NaMg2Bi2 [C2/m], wavelength: 633, thickness: 10 by r2SCAN+rVV10, for the best-conducting or the mean polarisation -> ħω_p of the lowest plasmon (most conductive polarisation or polarisation average) 2.45 eV, threshold energy for interband transitions to give ε″ = 1 (most conductive or averaged polarisation) 2.19 eV
PtAl₃O₆H₂ [P3̄m1, #164] by r2SCAN, for the best-conducting or the mean polarisation (remark: above a zero of ε1 at 1.90 eV that is too damped to count) -> ħω_p of the lowest plasmon (most conductive polarisation or polarisation average) 4.14 eV